The (11-20) surface of LaAl2Ge2 [P-3m1] (6.5 Å film) was studied in PBE, where its density of states within about 0.2 eV of the Fermi level equals 0.327 states/eV per atom. Within PBEsol+D3(BJ), neutral Va(In) in ordered In0.5Ga0.5P [P3m1] (36-atom cell, from the pure elements) (remark: doubtful: it includes the strain energy of another functional's geometry) is found to have a defect formation energy of 4.07 eV. Within PBE, CuGaAsBr(11-20) surface [R3m] (4.1 Å film) is found to have a theoretical band gap of 1.78 eV. Neutral Va(O) (site 5 of 5) in TaNbO5 [Pm] (28-atom cell) was studied in WC (remark: doubtful: the moment doesn't fit the electron count, so bands are partly filled on this k-mesh), where its net spin moment of the cell equals 0.989 μB and its largest spin moment on one atom equals 0.428 μB. Within HSE06@PBE, a 2D slab of ordered SnS1.5Se0.5 [Cm] (1 layer) (remark: doubtful) is found to have an ionization energy of 6.77 eV. Within PBE, HfSnSe4 [I4_1/a] (remark: doubtful) is found to have a density of states within about 0.4 eV of the Fermi level of 0.266 states/eV per atom. InScO3(100) surface [C2/m] (17.5 Å film) was studied in SevenNet-0 (machine-learned potential), where its surface energy equals 0.79 J/m2. Within r2SCAN, Y3GaO6 [R3] (remark: doubtful: it includes the strain energy of another functional's geometry) is found to have an energy of mixing from Y2O3 and Ga2O3 in the R-3c structure of 57.80 meV/atom.